Al₄C₂N₂Sr in P4₂/m, No. 84 was studied in HSE, where its computed E_g equals 2.1 eV.
AsF₂Ni₄O₈P in P2₁/c, No. 14 was studied in r²SCAN+U, where its computed E_g equals 2.9 eV.
Within HSE, MoNb₂O₈ in P2₁/c, No. 14 is found to have a computed E_g of 1.4 eV.
Within HSE, Er2O2Se in P-3m1 (remark: 4f levels left out) is found to have a computed E_g of 3.1 eV.